DFT results

| Crystal | Symmetry | Case | Method | Remark | Result |
|---|---|---|---|---|---|
| the gas-phase dissociative ionization e⁻ + InMe(OSiH3) → In(OSiH3) + CH3⁺ + 2 e⁻ | - | - | PBE0-D3(BJ)//ωB97X-D3(BJ) | not checked against measurements | thermodynamic threshold (T = 0 K) 10.56 eV |
| elemental ruthenium | No. 194 | Cr_Ru | r²SCAN + defect scattering theory | it's magnetic in only some functionals | Tr(Δρ_0)/(3c) (c → 0) 1.90 μΩ cm per at.%; dρ_0,a/dc (c → 0) 1.97 μΩ cm per at.%; Δρ_0,c per at.% in the dilute limit 1.77 μΩ cm per at.% |
| polar orthorhombic Hf0.5Zr0.5O2 (space group 29) with cation-site Ba at 3.12% and compensating O vacancies on 1.56% of the O sublattice | - | Zr16Hf15BaO63 SQS (one configuration), (111) film, in-plane strain -1% biaxial, single domain, long axis labelled 1, polarization axis labelled 3 with its sense taken from the fluorite parent | DFT (LDA) | not checked against measurements | piezoelectric charge constant d33,f of a clamped film, perpendicular to the film plane -2.89 pm/V |
| amorphous InZnO_x (In/Zn = 1/1) | - | O atom (neighbours Zn at 2.01 Å (which has 4 O), In at 2.07 Å (4 O), In at 2.20 Å (6 O); 2.69 Å from the defect) at an O vacancy (charge +2; the missing O was bonded to 2 In and 2 Zn; nearest metals Zn at 2.1 Å, In at 2.3 Å, In at 2.5 Å, Zn at 3.0 Å and Zn at 3.1 Å) | LAK with a full core hole on r²SCAN geometries | such values missed their lab check; a learned potential made the glass | change in oxygen K-edge X-ray absorption onset energy from that of the same atom without the defect -0.30 eV; ΔE_centroid (O K-edge XAS, relative to the same atom without the defect) -0.54 eV |
| amorphous SiO2 with 4.1 OH per nm² | - | reaction Ru(tmm)(CO)3 → Ru(tmm)(CO)2* + CO (Ru(tmm)(CO)3 = tricarbonyl(trimethylenemethane)ruthenium) at a full inhibitor layer of HCOOH (bound by HCOOH + OH* → CHO2* + H2O; 4.1 per nm²), 1.45 nm² cell, gas at 10 Pa | transition-state theory on optB88-vdW//r²SCAN+rVV10 | not checked against measurements; one patch of a glass that a learned potential made; the separated products may be too high; the slab has a lower form; with estimated vibrations | Arrhenius-form activation energy for release of the gaseous product from the surface at 250 °C 0.29 eV; decadic logarithm of the rate constant for release of the gaseous product from the surface in s⁻¹ at 250 °C 12.4 |
| gaseous ZrO2 | - | name: zirconium dioxide | binary-encounter-Bethe (BEB) theory on Hartree-Fock orbitals with an ωB97M-V threshold | not checked against measurements; Hartree-Fock's electronic state may differ from DFT's | Maxwellian electron-impact ionization rate coefficient at T_e = 2 eV 2.6e-16 m³/s; Maxwellian electron-impact ionization rate coefficient at T_e = 3 eV 2e-15 m³/s; Maxwellian electron-impact ionization rate coefficient at T_e = 5 eV 1.2e-14 m³/s; Maxwellian electron-impact ionization rate coefficient at T_e = 10 eV 5.8e-14 m³/s |
| cleavage of hydrogen from surface-bound CH3NC(CH3)NCH2, with CH3NC(CH3)NCH and H both staying adsorbed, on RuAl(100) terminated by aluminum | - | - | harmonic transition-state theory on RPBE//rev-vdW-DF2 | - | log10(k_f/s⁻¹) at 200 °C -1.1; log10(k_f/s⁻¹) at 300 °C 1.5; log10(k_f/s⁻¹) at 400 °C 3.3; log10 k_b (s⁻¹ per site, unit coverages) at 300 °C 9.8; log10 of the reaction probability per gas-surface collision at 300 °C 0.0 |
| protolysis reaction TiCl4(g) + CH3CH(CH3)OH(g) → Ti(CH3CH(CH3)O)Cl3(g) + HCl(g) | - | - | transition-state theory with Eckart tunneling on ωB97M-V//ωB97X-D3(BJ) | this method missed its lab check on rates | common logarithm of the high-pressure limiting rate coefficient in cm³ molecule⁻¹ s⁻¹ at 100 °C -16.5; common logarithm of the high-pressure limiting rate coefficient in cm³ molecule⁻¹ s⁻¹ at 200 °C -16.2; common logarithm of the high-pressure limiting rate coefficient in cm³ molecule⁻¹ s⁻¹ at 300 °C -15.9; common logarithm of the high-pressure limiting rate coefficient in cm³ molecule⁻¹ s⁻¹ at 400 °C -15.7 |
| the reaction Al(N(CH3)2)3* + TaF5* → Al(N(CH3)2)3F* + TaF4* on Al-terminated Al3Ta(110) | - | - | optB88-vdW//rev-vdW-DF2 | this method puts whole depositions too far uphill | reaction energy relative to isolated adsorbed species, without coadsorbate interactions -0.06 eV |
| otherwise H-passivated (110) surface of Si | - | band of the Si-C stretch of CH3 bonded to Si (mixed with the wag of SiH2 bonded to C and Si; one mode per cell) at the reacting site before the step SiH2CH3* → SiH* + CH4(g) (at two bonded surface atoms (Si-SiH2CH3 and Si-H)), lateral cell size 1.3 nm² | DFT-PBEsol | - | ω_harm 688 cm-1 |
| hafnium zirconate | No. 7 | Al_Hf–V_O pair, polar orthorhombic phase, Hf and Zr in alternate (001) planes, charge 0, spin 1/2, on the O site with 2 Hf and 2 Zr at a mean 2.19 Å, about C1 symmetry, nucleus: Zr with 6 O at 2.03 to 2.26 Å, 3.52 Å from the atom with the most spin | PBEsol on HSE06 geometries | not checked against measurements | quadrupolar coupling constant of ⁹¹Zr -51.5 MHz |
| amorphous HfO2 with 6.7 OH per nm² | - | (cyclopentadienyl)tris(dimethylamido)hafnium adsorbed on a full inhibitor layer of ethanol (bound by EtOH + OH* → C2H5O* + H2O; 5.9 per nm²), less one molecule per cell,, 1.19 nm² cell | HSE06-D3(BJ)//r²SCAN+rVV10 | not checked against measurements; one patch of a glass that a learned potential made | molecular E_ads, negative for exothermic adsorption -1.01 eV |
| Ta on Mo's site beside O on S's site in free-standing monolayer 2H-MoS2 | - | - | rev-vdW-DF2 | such values missed their lab check | charge-state transition level (+/0) referenced to the VBM -0.25 eV; donor ionization energy (+/0) 1.97 eV; vacuum-aligned ε(+1/0) -6.41 eV; acceptor ionization energy (0/−) 0.60 eV; charge-state transition level (0/−) under the CBM 1.13 eV; vacuum-aligned ε(0/-1) -5.56 eV |
| reaction of adsorbed AlI with adsorbed H to give adsorbed Al and adsorbed HI on the Al/Ni-terminated (110) surface of NiAl | - | - | RPBE//rev-vdW-DF2 | only an estimate, as no saddle converged | activation barrier from reactants adsorbed at infinite separation 2.25 eV |
| anatase TiO2 supercell of 12 formula units with 1 Ti replaced by Zn and 1 O vacancy | - | minimum-energy configuration among those tried, stress σ = 0, SG Cm, ideal anatase axes a ≤ b | DFT (LDA) | not checked against measurements | lattice constant a 3.690 Å; unit-cell edge length b 3.777 Å; cell length c 9.737 Å; V/f.u. 33.91 Å^3; maximum lattice angle deviation from 90° 0.9 ° |
| aqueous cleavage of the As-O bond of As(OH)2-OAs(OH)2 (a cluster model of the native oxide of a III-V compound of As) by water | - | associative route in pure H₂O, 3 explicit waters in addition to the reactants | r²SCAN-D4/SMD//B3LYP-D4 | this method missed its lab check; the change with temperature is unreliable | log10 of the Eyring rate constant per bond (s⁻¹) in pure water at 80 °C 1.2; log10 of the Eyring rate constant per bond (s⁻¹) in pure water at 160 °C 2.0 |
| In-Ga-Zn oxide (amorphous, 1:1:2 metal atomic ratio) | - | Ga atom (bonded to 4 O; 3.29 Å from the defect) at an O vacancy holding one H (charge -1; as H on metal; the missing O was bonded to 1 Ga and 2 Zn; nearest metals Zn at 1.6 Å, Zn at 1.9 Å, Ga at 2.0 Å, Zn at 2.9 Å and Ga at 3.3 Å) | DFT-r2SCAN | not checked against measurements; a learned potential made the glass; it may ionize in a larger cell; metals trap two of the electrons, and in HSE06 such forms are almost never as stable as charge +1; without the cell's charged background, about 0.2 eV higher per unit of positive charge; with the core hole its sign may differ | Ga 1s binding energy shift without final-state effects, relative to the Ga average in the defect-free film 0.03 eV; ΔE_B(Ga 1s, initial state) with respect to the same site in the defect-free cell 0.10 eV |
| the aqueous cleavage of the Al-N bond of Al(OH)2(H2O)-NHAl(OH)2(H2O) (a cluster model of AlN) by HF2⁻ with NH4⁺ | - | 3 further explicit waters, etchant at 1 mol/L, its parts already together, a path on which the metal first binds the new group | B3LYP-D4/C-PCM | this method missed its lab check; the metal has fewer neighbors than in many solids, so may react far more easily than its film; the metal may hold too few waters; ωB97M-V's barriers on metals are below measured ones; forms with a further bridge, which can be much lower, were left out | free energy rise between the two structures that determine the ωB97M-V barrier (25 °C) 36.1 kJ/mol |
| Br-covered Al(110) at a coverage of 13.3 Br atoms/nm², starting from the clean surface | - | removal of one surface atom as AlBr3(g), lateral cell area of 0.90 nm² | r²SCAN+rVV10 | not checked against measurements; a rebuilt layer, which a real surface needn't reach; an upper bound | lowest-energy removal cost among the sites examined, any ligands taken off the surface 1.18 eV |
| atomic Cl adsorbed on fluorinated rutile TiO2(110), with 5.2 terminal F and 5.2 bridging F per nm² | - | surface concentration 0.87E14 cm-2 | r²SCAN+rVV10 | a self-trapped state could be lower; the gap nearly closes, so it's sensitive to the cell and method; the surface is metastable, as it has a lower form; a bond of the surface opens | deformation energy of the substrate 2.50 eV; interaction term of the adsorption energy, with adsorbate and surface in their deformed geometries -2.92 eV; ΔE_c,nl on adsorption (nonlocal dispersion term) 0.02 eV; ZPE change on adsorption 0.03 eV; highest adsorbate harmonic frequency 489 cm-1 |
| an extra Be atom in amorphous WN | - | relaxed from the largest voids, mean over sites | DFT-r2SCAN | a learned potential made the glass | μ(Be) at the saddle point, lowest-barrier hop 0.0 Bohr magnetons; minimum Be–neighbour separation at the saddle point of the most facile hop 1.64 Å |
| wurtzite GaN with Ca on 16.7% of the cation sites and Ge on 16.7% of the cation sites | - | stress-free, one quasi-random Ga32Ca8Ge8N48 cell, lowest unconstrained path found for polarization reversal in 48 formula units | DFT (LDA) | not checked against measurements | ferroelectric switching barrier 79.5 meV per formula unit |
| cobalt monoaluminide | No. 221 | free-standing 1.2 nm thick (110) film, slab of 6 atomic layers, ordered O adlayer (8.9 atoms/nm²) on the top surface | DFT-PBEsol | - | density of states at the Fermi energy per conductor atom 0.548 states/(eV atom) |
| bare TiN(100) slab | - | reaction [C4H3S]* + Ru(tmm)(CO)3 → [C4H3S]Ru(tmm)(CO)2* + CO (Ru(tmm)(CO)3 = tricarbonyl(trimethylenemethane)ruthenium) at a full inhibitor layer of thiophene (bound by thiophene → C4H3S* + ½ H2; 3.9 per nm²), at a gas pressure of 10 Pa, in a 1.78 nm² simulation cell | transition-state theory on rev-vdW-DF2//r²SCAN+rVV10 | not checked against measurements; with estimated vibrations | Arrhenius E_a of the reaction from the adsorbed state at 250 °C 1.85 eV; log10(k/s⁻¹) from the adsorbed state at 250 °C -4.7; log10(k_−1/s⁻¹) for the reverse step at 250 °C 9.2; log10 of the reactive sticking coefficient at 250 °C -18.4 |
| C–Si bond cleavage in chemisorbed SiC, leaving C and Si adatoms on Rh(111) | - | - | non-spin-polarized r²SCAN+rVV10//rev-vdW-DF2 | the same calculation in rev-vdW-DF2 missed its lab check; these minima needn't be the lowest | forward E_b with the local minimum just ahead of the TS on the path as initial state 0.217 eV; reverse barrier from the local minimum just after the transition state 0.535 eV |
| gaseous BBrI2 | - | name: bromodiiodoborane | ωB97M-V//ωB97X-D3(BJ) | - | IE_v 9.52 eV |
| nickel | No. 225 | Cl_i, ferromagnetic phase, Cl at its ground-state site, 6 Ni in its first shell, Cl2 gas as the chlorine source | RPBE | not checked against measurements | solution energy E_sol excluding zero-point energy 4.69 eV; E_sol (with ZPE) 4.74 eV |
| SiO2 on Si(001) (model 2) | - | added S atom (bonded to 2 Si at 2.10 to 2.16 Å with an angle of 103°; 0.9 Å into the Si from the interface) at a regular Si-Si bond with added S (charge 0; 1.6 Å into the Si from the interface) in a stack | HSE06 ΔSCF | atoms' shifts narrowly missed their lab check; one small model of the interface; the passivant doesn't stay bonded at the defect; the named bond stays whole, and another breaks | XPS binding energy of S 2p3/2 from the silicon valence-band edge, calibrated to a single measured peak 161.25 eV |
| amorphous In-Ga-Zn oxide (In:Ga:Zn = 3:1:2) | - | O atom (bonded to 1 In, 1 Ga and 2 Zn; 3.42 Å from the defect) at an O vacancy (charge +2; the missing O was bonded to 1 In, 1 Ga and 2 Zn; nearest metals Zn at 2.3 Å, In at 2.7 Å, Zn at 2.7 Å, Ga at 2.9 Å and Ga at 3.3 Å) | DFT-r2SCAN | such values missed their lab check; a learned potential made the glass | ¹⁷O QCC (C_Q) -2.61 MHz; quadrupole asymmetry parameter η 0.40 |
| amorphous In-Ga-Zn oxide (In:Ga:Zn = 2:2:1) | - | O atom (bonded to 1 In, 1 Ga and 2 Zn at 1.85 to 2.21 Å), defect-free, quenched sample 3 | LAK on r²SCAN geometries | such values missed their lab check; a learned potential made the glass | ¹⁷O QCC (C_Q) -1.96 MHz |
| junction of amorphous HfO2 and amorphous SiO2 between TiN(001) slabs with its oxygen content raised by 1.7 atoms per square nanometer | - | N atom (bonded to 6 Ti at 2.09 to 2.13 Å; 3.0 Å from the defect's centre; 2.1 Å into the electrode from the electrode's outer plane against the amorphous HfO2) at O on N's site (4.2 Å into the electrode from the electrode's outer plane against the amorphous HfO2) in a stack | r²SCAN ΔSCF | atoms' shifts narrowly missed their lab check; one small model of the interface | N 1s XPS peak position in binding energy (E_F = 0, calibrated to one measured peak) 397.33 eV; N 1s binding energy shift with respect to the average peak position within the electrode without the defect 0.15 eV |
| aluminium diboride | No. 191 | - | RPBE | not checked against measurements | ballistic-limit conductance per cross-sectional area, current crossing the (0001) plane 1.02 ×10¹⁵ S/m²; ballistic-limit conductance per cross-sectional area, current crossing the (10-10) plane 0.761 ×10¹⁵ S/m²; ballistic-limit conductance per cross-sectional area, current crossing the (11-20) plane 0.724 ×10¹⁵ S/m²; ballistic-limit conductance per cross-sectional area, current crossing the (10-11) plane 0.837 ×10¹⁵ S/m²; orientation-averaged ballistic conductance per unit area 0.834 ×10¹⁵ S/m² |